Computed values

r2SCAN meta-GGA predicts that Sr3Cu2Zn9 (Immm) has a bare intraband plasma frequency ħω_p of 4.88 eV, a lowest of the three principal unscreened plasma energies of 3.99 eV, a lowest plasmon frequency of 10.74 eV, a −ε_1/ε_2 at 633 nm of 0.58, an absorptance averaged over the solar spectrum in the opaque limit of 31 % and a luminous transmittance of a 10 nm thick film of 30 %.
r2SCAN+rVV10 predicts that CsIn2Bi2 (I4/mmm) has a bare intraband plasma frequency ħω_p of 3.46 eV, a lowest of the three principal unscreened plasma energies of 1.02 eV, a lowest plasmon frequency of 1.02 eV, a width of the transparency window above the plasmon of 0.00 eV, an absorptance averaged over the solar spectrum in the opaque limit of 57 % and a luminous transmittance of a 10 nm thick film of 30 %.
r2SCAN meta-GGA gives CrRh (Cmmm) a bare intraband plasma frequency ħω_p of 4.27 eV, a lowest of the three principal unscreened plasma energies of 3.09 eV, a lowest plasmon frequency of 10.77 eV, an absorptance averaged over the solar spectrum in the opaque limit of 36 %, a luminous transmittance of a 10 nm thick film of 15 % and a hyperbolic bandwidth of 0.00 eV.
r2SCAN meta-GGA predicts that CaPtSn (Pnma) has a bare intraband plasma frequency ħω_p of 3.94 eV, a lowest of the three principal unscreened plasma energies of 3.10 eV, a lowest plasmon frequency of 12.98 eV, a −ε_1/ε_2 at 633 nm of 0.33, an absorptance averaged over the solar spectrum in the opaque limit of 43 % and a luminous transmittance of a 10 nm thick film of 43 %.